- titanium disilicide (space group Fddd), hydrogen trapped by the titanium vacancy, H adjacent to 2 Si and 1 Ti: RPBE on rescaled r²SCAN geometries (remark: not checked against measurements) binding energy E_b between the vacancy and the H interstitial (zero-point vibrations omitted, positive if binding is favourable) 0.25 eV, H–vacancy binding energy (relative to interstitial H, positive for attraction, with r2SCAN ZPE correction) 0.28 eV
- ZrN (space group Fm-3m), H trapped at a vacancy of Zr, H next to 1 N: r²SCAN (remark: not checked against measurements) binding energy E_b between the vacancy and the H interstitial (zero-point vibrations omitted, positive if binding is favourable) 0.63 eV, ZPE-corrected binding energy of interstitial hydrogen to the vacancy (positive for attraction) 0.60 eV
- TiB2 (space group P6/mmm), H trapped at a vacancy of Ti, H next to 1 B: PBEsol on rescaled r²SCAN geometries (remark: not checked against measurements) binding energy E_b between the vacancy and the H interstitial (zero-point vibrations omitted, positive if binding is favourable) 1.18 eV, H–vacancy binding energy (relative to interstitial H, positive for attraction, with r2SCAN ZPE correction) 1.23 eV
- trinickel aluminide (space group Pm3̄m), hydrogen trapped by the aluminum vacancy, 5 Ni adjacent to H, one Ni atom relocated from its regular position to one of the Al sites: PBEsol on rescaled r²SCAN geometries (remark: not checked against measurements; run without spin, though r2SCAN would give the crystal moments; run without spin, though it lies lower with spin) binding energy E_b between the vacancy and the H interstitial (zero-point vibrations omitted, positive if binding is favourable) 0.33 eV, H–vacancy binding energy (relative to interstitial H, positive for attraction, with r2SCAN ZPE correction) 0.34 eV
- cobalt (space group P6₃/mmc), H bound to a monovacancy, ferromagnetic state, H–Co coordination number 5: r²SCAN on rescaled RPBE geometries (remark: this functional tends to overestimate metals' moments) binding energy E_b between the vacancy and the H interstitial (zero-point vibrations omitted, positive if binding is favourable) 0.20 eV, E_b(H–vacancy) for interstitial H (positive = attractive, incl. RPBE ZPE) 0.22 eV
- TiC (space group Fm-3m), H trapped at a vacancy of C, H next to 6 Ti: RPBE on rescaled r²SCAN geometries (remark: not checked against measurements) binding energy E_b between the vacancy and the H interstitial (zero-point vibrations omitted, positive if binding is favourable) 1.79 eV, H–vacancy binding energy (relative to interstitial H, positive for attraction, with r2SCAN ZPE correction) 1.95 eV
- purple plague (space group Fm3̄m), hydrogen trapped by the aluminum vacancy, H adjacent to 1 Au and 1 Al: r²SCAN+rVV10 on rescaled r²SCAN geometries (remark: not checked against measurements) binding energy E_b between the vacancy and the H interstitial (zero-point vibrations omitted, positive if binding is favourable) 0.74 eV, H–vacancy binding energy (relative to interstitial H, positive for attraction, with r2SCAN ZPE correction) 0.76 eV
- Ta2N (space group P-31m), H trapped at a vacancy of Ta, H next to 3 Ta and 1 N: r²SCAN+rVV10 on rescaled r²SCAN geometries (remark: not checked against measurements) binding energy E_b between the vacancy and the H interstitial (zero-point vibrations omitted, positive if binding is favourable) 0.73 eV, H–vacancy binding energy (relative to interstitial H, positive for attraction, with r2SCAN ZPE correction) 0.66 eV
- Hf (space group P63/mmc), H trapped at a vacancy, H next to 3 Hf: PBEsol on rescaled r²SCAN geometries binding energy E_b between the vacancy and the H interstitial (zero-point vibrations omitted, positive if binding is favourable) 0.40 eV, H–vacancy binding energy (relative to interstitial H, positive for attraction, with r2SCAN ZPE correction) 0.40 eV
- molybdenum mononitride (space group Pnma), hydrogen trapped by the molybdenum vacancy, hydrogen with 1 N in its first coordination shell: RPBE on rescaled r²SCAN geometries (remark: not checked against measurements) binding energy E_b between the vacancy and the H interstitial (zero-point vibrations omitted, positive if binding is favourable) 1.46 eV, H–vacancy binding energy (relative to interstitial H, positive for attraction, with r2SCAN ZPE correction) 1.41 eV
- titanium monosilicide (space group Pnma), hydrogen trapped by the titanium vacancy, H adjacent to 3 Ti and 4 Si: PBEsol on rescaled r²SCAN geometries (remark: not checked against measurements) binding energy E_b between the vacancy and the H interstitial (zero-point vibrations omitted, positive if binding is favourable) 0.23 eV, H–vacancy binding energy (relative to interstitial H, positive for attraction, with r2SCAN ZPE correction) 0.25 eV
- OsAl (space group Pm3̄m), hydrogen trapped by the aluminum vacancy, H with 1 Os and 3 Al neighbors, one Os having left its site to become an antisite on the Al sublattice: RPBE on rescaled r²SCAN geometries (remark: not checked against measurements; the lone vacancy reconstructs, with one Os atom moved from its own site to a site of Al) binding energy E_b between the vacancy and the H interstitial (zero-point vibrations omitted, positive if binding is favourable) 0.85 eV, H–vacancy binding energy (relative to interstitial H, positive for attraction, with r2SCAN ZPE correction) 0.89 eV
- vanadium disilicide (space group P6₂22), hydrogen trapped by the silicon vacancy, H adjacent to 2 V and 1 Si: r²SCAN+rVV10 on rescaled r²SCAN geometries (remark: not checked against measurements) binding energy E_b between the vacancy and the H interstitial (zero-point vibrations omitted, positive if binding is favourable) 1.03 eV, H–vacancy binding energy (relative to interstitial H, positive for attraction, with r2SCAN ZPE correction) 1.09 eV
- tantalum nitride (space group P6̄2m), hydrogen trapped by the nitrogen vacancy, H adjacent to 5 Ta and 2 N: PBEsol on rescaled r²SCAN geometries (remark: not checked against measurements) binding energy E_b between the vacancy and the H interstitial (zero-point vibrations omitted, positive if binding is favourable) 0.76 eV, H–vacancy binding energy (relative to interstitial H, positive for attraction, with r2SCAN ZPE correction) 0.82 eV
- copper (space group Fm3̄m), H bound to a monovacancy, hydrogen with 5 Cu in its first coordination shell: RPBE on rescaled r²SCAN geometries binding energy E_b between the vacancy and the H interstitial (zero-point vibrations omitted, positive if binding is favourable) 0.23 eV, H–vacancy binding energy (relative to interstitial H, positive for attraction, with r2SCAN ZPE correction) 0.23 eV
- RhSi (space group Pnma), H trapped at a vacancy of Rh, H next to 1 Rh and 1 Si: r²SCAN (remark: not checked against measurements) binding energy E_b between the vacancy and the H interstitial (zero-point vibrations omitted, positive if binding is favourable) 0.54 eV, ZPE-corrected binding energy of interstitial hydrogen to the vacancy (positive for attraction) 0.50 eV
- W2C (space group P-31m), H trapped at a vacancy of W, H next to 3 W and 1 C: PBEsol on rescaled r²SCAN geometries (remark: not checked against measurements) binding energy E_b between the vacancy and the H interstitial (zero-point vibrations omitted, positive if binding is favourable) 0.59 eV, H–vacancy binding energy (relative to interstitial H, positive for attraction, with r2SCAN ZPE correction) 0.50 eV
- vanadium carbide (space group Fm3̄m), hydrogen trapped by the vanadium vacancy, H adjacent to 5 V, with C of the host shifted off the regular lattice sites: r²SCAN+rVV10 on rescaled r²SCAN geometries (remark: not checked against measurements; run without spin, though r2SCAN would give the crystal moments; the lone vacancy reconstructs, with host C displaced off the lattice sites) binding energy E_b between the vacancy and the H interstitial (zero-point vibrations omitted, positive if binding is favourable) 2.13 eV, H–vacancy binding energy (relative to interstitial H, positive for attraction, with r2SCAN ZPE correction) 2.26 eV
- titanium nitride (space group Fm3̄m), hydrogen trapped by the titanium vacancy, hydrogen with 1 N in its first coordination shell: RPBE on rescaled r²SCAN geometries (remark: not checked against measurements) binding energy E_b between the vacancy and the H interstitial (zero-point vibrations omitted, positive if binding is favourable) 1.81 eV, H–vacancy binding energy (relative to interstitial H, positive for attraction, with r2SCAN ZPE correction) 1.77 eV
- TiAl3 (space group I4/mmm), H trapped at a vacancy of Al, the lowest of the inequivalent Al sites, H next to 2 Ti and 2 Al: r²SCAN (remark: not checked against measurements) binding energy E_b between the vacancy and the H interstitial (zero-point vibrations omitted, positive if binding is favourable) 0.51 eV, ZPE-corrected binding energy of interstitial hydrogen to the vacancy (positive for attraction) 0.54 eV
- diniobium nitride (space group P3̄1m), hydrogen trapped by the nitrogen vacancy, lowest-energy N site, H coordinated to 6 Nb: RPBE on rescaled r²SCAN geometries (remark: not checked against measurements) binding energy E_b between the vacancy and the H interstitial (zero-point vibrations omitted, positive if binding is favourable) 0.57 eV, H–vacancy binding energy (relative to interstitial H, positive for attraction, with r2SCAN ZPE correction) 0.56 eV
- Ni2Si (space group Pnma), H trapped at a vacancy of Ni, the lowest of the inequivalent Ni sites, H next to 2 Ni and 1 Si: PBEsol on rescaled r²SCAN geometries (remark: not checked against measurements; includes the vacancy's move to another kind of site) binding energy E_b between the vacancy and the H interstitial (zero-point vibrations omitted, positive if binding is favourable) 0.31 eV, H–vacancy binding energy (relative to interstitial H, positive for attraction, with r2SCAN ZPE correction) 0.28 eV
- molybdenum phosphide (space group P6̄m2), hydrogen trapped by the molybdenum vacancy, hydrogen with 2 Mo in its first coordination shell: RPBE on rescaled r²SCAN geometries (remark: not checked against measurements) binding energy E_b between the vacancy and the H interstitial (zero-point vibrations omitted, positive if binding is favourable) 0.49 eV, H–vacancy binding energy (relative to interstitial H, positive for attraction, with r2SCAN ZPE correction) 0.51 eV
- Ti₂AlN (space group P6₃/mmc), hydrogen trapped by the aluminum vacancy, hydrogen with 3 Ti in its first coordination shell: RPBE on rescaled r²SCAN geometries (remark: not checked against measurements) binding energy E_b between the vacancy and the H interstitial (zero-point vibrations omitted, positive if binding is favourable) 1.14 eV, H–vacancy binding energy (relative to interstitial H, positive for attraction, with r2SCAN ZPE correction) 1.13 eV
- ZrSi2 (space group Cmcm), H trapped at a vacancy of Si, the lowest of the inequivalent Si sites, H next to 2 Zr and 2 Si: RPBE on rescaled r²SCAN geometries (remark: not checked against measurements) binding energy E_b between the vacancy and the H interstitial (zero-point vibrations omitted, positive if binding is favourable) 0.95 eV, H–vacancy binding energy (relative to interstitial H, positive for attraction, with r2SCAN ZPE correction) 0.99 eV
- Ni₂Al₃ (space group P3̄m1), hydrogen trapped by the aluminum vacancy, lowest-energy Al site, H coordinated to 1 Ni: r²SCAN+rVV10 on rescaled r²SCAN geometries (remark: not checked against measurements; includes the vacancy's move to another kind of site) binding energy E_b between the vacancy and the H interstitial (zero-point vibrations omitted, positive if binding is favourable) 0.81 eV, H–vacancy binding energy (relative to interstitial H, positive for attraction, with r2SCAN ZPE correction) 0.85 eV
- tungsten mononitride (space group Pm3̄m), hydrogen trapped by the nitrogen vacancy, hydrogen with 4 W in its first coordination shell: PBEsol on rescaled r²SCAN geometries (remark: not checked against measurements) binding energy E_b between the vacancy and the H interstitial (zero-point vibrations omitted, positive if binding is favourable) 0.94 eV, H–vacancy binding energy (relative to interstitial H, positive for attraction, with r2SCAN ZPE correction) 0.91 eV
- ruthenium aluminide (space group Pm3̄m), hydrogen trapped by the aluminum vacancy, H with 1 Ru and 1 Al neighbors, one Ru having left its site to become an antisite on the Al sublattice: RPBE on rescaled r²SCAN geometries (remark: not checked against measurements; the lone vacancy reconstructs, with one Ru atom moved from its own site to a site of Al) binding energy E_b between the vacancy and the H interstitial (zero-point vibrations omitted, positive if binding is favourable) 0.55 eV, H–vacancy binding energy (relative to interstitial H, positive for attraction, with r2SCAN ZPE correction) 0.61 eV
- gold (space group Fm3̄m), H bound to a monovacancy, hydrogen with 3 Au in its first coordination shell: RPBE on rescaled r²SCAN geometries binding energy E_b between the vacancy and the H interstitial (zero-point vibrations omitted, positive if binding is favourable) 0.31 eV, H–vacancy binding energy (relative to interstitial H, positive for attraction, with r2SCAN ZPE correction) 0.29 eV
- Ti2N (space group P42/mnm), H trapped at a vacancy of Ti, H next to 3 Ti and 1 N: PBEsol on rescaled r²SCAN geometries (remark: not checked against measurements) binding energy E_b between the vacancy and the H interstitial (zero-point vibrations omitted, positive if binding is favourable) 0.32 eV, H–vacancy binding energy (relative to interstitial H, positive for attraction, with r2SCAN ZPE correction) 0.34 eV
- molybdenum monocarbide (space group P6̄m2), hydrogen trapped by the carbon vacancy, H adjacent to 6 Mo and 8 C: RPBE on rescaled r²SCAN geometries (remark: not checked against measurements) binding energy E_b between the vacancy and the H interstitial (zero-point vibrations omitted, positive if binding is favourable) 0.56 eV, H–vacancy binding energy (relative to interstitial H, positive for attraction, with r2SCAN ZPE correction) 0.70 eV
- ScAl (space group Pm3̄m), hydrogen trapped by the aluminum vacancy, H adjacent to 1 Al and 4 Sc: r²SCAN+rVV10 on rescaled r²SCAN geometries (remark: not checked against measurements) binding energy E_b between the vacancy and the H interstitial (zero-point vibrations omitted, positive if binding is favourable) 0.68 eV, H–vacancy binding energy (relative to interstitial H, positive for attraction, with r2SCAN ZPE correction) 0.66 eV